A B antisite on the N site in cubic BN (charge 0, spin 1, about Cs symmetry, nucleus: B with 4 N at 1.56 to 1.57 Å, 3.97 Å from the atom with the most spin, mean of 4 alike) was studied in DD-PBE0 on HSE06 geometries (remark: the ground state is unsure), where its isotropic component of the boron-11 hyperfine interaction equals 4.71 MHz, its A_dip(¹¹B) (A∥ = A_iso + 2A_dip) equals 1.09 MHz, its ¹¹B quadrupolar coupling constant C_Q equals 0.14 MHz and its spin-up minus spin-down electron count in the atom's Voronoi cell equals 0.014 electrons.
Within r2SCAN on HSE06 geometries, substitutional B on the Mg site complexed with a vacant Mg site in MgO (charge 0, spin 1/2, about Cs symmetry, nucleus: B with 3 O at 1.39 to 1.45 Å and 2 Mg at 2.40 Å, part of the defect, 3.34 Å from the atom with the most spin) (remark: HSE06, which gave the structure, may spread the hole too far; in a test radical the isotropic part was over 25% off the all-electron value) is found to have an isotropic component of the boron-11 hyperfine interaction of -0.97 MHz and an A_dip(¹¹B) (A∥ = A_iso + 2A_dip) of 0.43 MHz.
Within PBEsol on HSE06 geometries, substitutional B complexed with interstitial C in cubic diamond (C) (charge 0, spin 1/2, about Cs symmetry, nucleus: B with 5 C at 1.54 to 1.89 Å, part of the defect, 1.54 Å from the atom with the most spin) is found to have an isotropic component of the boron-11 hyperfine interaction of -11.4 MHz, an A_dip(¹¹B) (A∥ = A_iso + 2A_dip) of 1.85 MHz, a ¹¹B quadrupolar coupling constant C_Q of 1.71 MHz and a spin-up minus spin-down electron count in the atom's Voronoi cell of 0.013 electrons.
Substitutional B on the Si site complexed with substitutional S on the C site in 4H-SiC (#186) (4H polytype, charge 0, spin 1/2, on the hexagonal site of C and the hexagonal site of Si, about Cs symmetry, nucleus: B with 3 C at 1.69 Å and 1 S at 2.09 Å, part of the defect, 3.61 Å from the atom with the most spin) was studied in DD-PBE0 on HSE06 geometries (remark: the cell is far too small for this state; sensitive to the k-mesh), where its isotropic component of the boron-11 hyperfine interaction equals 0.21 MHz, its A_dip(¹¹B) (A∥ = A_iso + 2A_dip) equals 0.14 MHz, its ¹¹B quadrupolar coupling constant C_Q equals 2.85 MHz and its spin-up minus spin-down electron count in the atom's Voronoi cell equals 0.001 electrons.
Within DD-PBE0 on HSE06 geometries, substitutional B on the Al site complexed with substitutional Li on the Al site in AlN (charge 0, spin 1, about C1 symmetry, nucleus: B with 4 N at 1.61 to 1.66 Å, part of the defect, 1.61 Å from the atom with the most spin) is found to have an isotropic component of the boron-11 hyperfine interaction of -11.3 MHz, an A_dip(¹¹B) (A∥ = A_iso + 2A_dip) of 1.19 MHz, a ¹¹B quadrupolar coupling constant C_Q of 0.28 MHz and a spin-up minus spin-down electron count in the atom's Voronoi cell of -0.013 electrons.